DFT results

Within r²SCAN with half a core hole, an O atom (of a hydroxyl; neighbours Ga at 1.88 Å (which has 4 O), In at 2.22 Å (5 O); H at 0.978 Å; 0.98 Å from the defect) at interstitial H (charge +1; as a hydroxyl; nearest metals Ga at 2.3 Å, Zn at 2.5 Å, In at 2.6 Å, Ga at 3.0 Å and In at 3.2 Å) in amorphous phase of In-Ga-Zn-O with 2:3:1 cation stoichiometry (remark: such values missed their lab check; a learned potential made the glass) is found to have a shift in the O K-edge absorption threshold with respect to the same atom without the defect of 2.01 eV and a centre-of-gravity shift of the O K-edge absorption spectrum with respect to the same atom in the defect-free cell of 0.95 eV.

Within HSE06-D3(BJ)//r²SCAN+rVV10, the reaction Y(CO)* + 3 F* → Y vacancy + YF3(CO)(g) at a top Y atom (originally bonded to 8 F) on YF3(010) (cell area 1.66 nm²) (remark: not checked against measurements) is found to have an E_des of the etch product of 5.87 eV.

Within optB88-vdW//rev-vdW-DF2, Si-terminated HfSi(210) (lattice constants b < c < a) with adsorbed Hf(CH3NCH2) (remark: the same calculation in rev-vdW-DF2 missed its lab check) is found to have a formation energy taking Hf(s), CH4(g), NH3(g) and H2(g) as the reference states of 1.79 eV.

Within DD-RSH-CAM, Pt incorporated on the Mg sublattice (PtMg) in ordered Mg0.75Cd0.25Te (space group P-43m) (atomically ordered alloy) (remark: a charge may not be stable) is found to have a maximum stable charge state, q_max of 2 e.